Crystal & Symmetry & System & Method & Remark & Result \\
\hline
Y-Pt-Cu compound YPt$_2$Cu & No. 123 & neutral V$_{\mathrm{Pt}}$ center, 32-atom host supercell & HSE06 hybrid DFT & doubtful & DOS within ~0.4 eV of E$_F$ 0.171 states/eV per atom \\
PdTeSe & No. 11 & (010) face, 11.7 Å thick layer & HSE06 hybrid DFT & - & work function φ 5.14 eV \\